PET-OMat run on DyWN2 (C2/m) finished: rise of pressure for each kelvin at fixed volume and 300 K by a learned potential = 3.96 MPa/K
r²SCAN run on Na2Ca5I12 (C2/m), temperature: 300 finished: lattice thermal conductivity in its best direction at 300 K by the Boltzmann equation in r2SCAN = 0.49 W/(m K), mean lattice thermal conductivity with one isotope of each element at 300 K by the Boltzmann equation in r2SCAN = 0.37 W/(m K), share of the heat-carrying phonons' scattering that is by four-phonon collisions at 300 K by the Boltzmann equation in r2SCAN = 27 %, free path beyond which half of the heat is carried at 300 K by the Boltzmann equation in r2SCAN = 8.1 nm
r²SCAN run on SrU2O7 (R-3m) finished: energy of formation = -3.3 eV/atom
r²SCAN+rVV10 with independent particles and G0W0's gap run on AlSbO3 (R-3) finished: electronic permittivity by independent particles = 3.38
r²SCAN run on Ba2Au2GeSi (P-6m2) finished: lowest optical vibration at Γ = 48 cm⁻¹, highest vibration at Γ, without the longitudinal shift = 239 cm⁻¹
DD-RSH-CAM with spin-orbit coupling run on cubic CdSe (F-43m) finished: calculated band gap = 1.9 eV; vs experiment: band gap = 1.7 eV (zincblende, 300 K)
HSE run on TlCdCl3 (Pnma) finished: calculated band gap = 4.0 eV
r²SCAN run on NaHoTi2O6 (Pmc21) finished: hydrostatic piezoelectric coefficient = 17.2 pC/N, least principal strain coefficient in a field along the polar axis = -3.1 pC/N, largest piezoelectric shear coefficient = 54.1 pC/N, largest coupling of a shear thickness vibration = 31.7 %
HSE run on CsLuS2 (R-3m) finished: calculated band gap = 3.0 eV
HSE run on Cu2SiS3 (Cmc21) finished: energy of formation = -0.6 eV/atom
r²SCAN run on MgTiF6 (R-3) finished: Fröhlich coupling α of the holes = 11.09, mean energy of the longitudinal polar phonons = 70 meV, electronic permittivity behind the polarons = 2.23, static permittivity behind the polarons = 6.3
HSE run on Na2VO2N (C2221) finished: calculated least direct gap = 2.94 eV
r²SCAN run on Li2CaTa2O7 (I4/mmm) finished: energy of formation = -3.0 eV/atom
r²SCAN+rVV10 run on K3NaH4 (R-3m) finished: volume = 20 Å³/atom
r²SCAN+rVV10 run on Cs2Ca2O3 (P21/c) finished: volume = 22 Å³/atom
scattering in proportion to the density of states in r²SCAN with spin-orbit coupling run on LiTb3SnTe3 (Pm-3m), temperature: 300, doping: 20 finished: Seebeck coefficient with 10²⁰ electrons per cm³ at 300 K, with scattering in proportion to the density of states = -18 μV/K, Seebeck coefficient with 10²⁰ holes per cm³ at 300 K, with scattering in proportion to the density of states = -25 μV/K
r²SCAN+D4 run on SbSeBr (Pnma) finished: holes' least distance to the next band, among the states near their edge = 0.29 eV, hole mass in the lightest direction = 0.76 mₑ, hole mass in the heaviest direction = 1.43 mₑ, holes' distance to the next band at their edge = 0.46 eV
DD-r²SCANH with spin-orbit coupling run on KBaNbO4 (Cmc21) finished: excess of the least direct gap over the band gap by DD-r2SCANH = 0.00 eV
r²SCAN+U run on TlRaCoF6 (F-43m) finished: calculated least direct gap = 3.07 eV
r²SCAN run on SrCa(TeO3)2 (P21/c) finished: volume = 16 Å³/atom
an optimally tuned hybrid (PBE-based) run on Rb6OSe2 (P-3m1) finished: tuned share of exact exchange at short range = 24.2 %, spread of the Wannier function that it's tuned on = 1.61 Å²
r²SCAN, from the Fermi surface run on Cs2Nb3Sn5I (P-6m2) finished: mean plasma frequency = 3.19 eV
r²SCAN run on Na20Sr6P3 (P-3) finished: density = 1.56 g/cm³, energy above competing phases = 14 meV/atom, cohesive energy = 1.78 eV/atom, states at Fermi level = 0.41 per eV per atom
anisotropic Eliashberg theory in PBEsol run on BaCa2Au4 (Immm) finished: superconducting temperature by anisotropic Eliashberg theory = 0.0 K
rev-vdW-DF2 run on Mg3In2As4 (P-42m) finished: net moment = 0.0 μB/atom
r²SCAN run on ScMoB3 (Cmcm) finished: phonon-limited resistivity at 300 K along the best direction in r2SCAN = 17.76 μΩ cm, ratio of the highest to the lowest resistivity by direction in r2SCAN = 1.57, phonon-limited resistivity at 77 K by Ziman's formula in r2SCAN = 2.06 μΩ cm, rise of the phonon-limited resistivity with temperature at 300 K in r2SCAN = 0.445 % per K, Drude lifetime of the electrons at 300 K in r2SCAN = 17.2 fs, plasma energy in r2SCAN = 3.55 eV
r²SCAN+rVV10 run on PrRhSn (P-62m) finished: volume = 22 Å³/atom
r²SCAN run on BeNb2O4 (Pm) finished: volume = 11 Å³/atom
r²SCAN run on Cs3Au3Sb2 (R-3m) finished: energy of formation = -0.6 eV/atom
r²SCAN+rVV10 run on KPb2Br5 (I4/mcm) finished: energy of formation = -1.3 eV/atom
r²SCAN+rVV10 run on BaMg2F6 (P4/mmm) finished: density = 3.88 g/cm³, cohesive energy = 5.20 eV/atom
r²SCAN run on HfNb4MoSn2 (P-4m2) finished: volume = 19 Å³/atom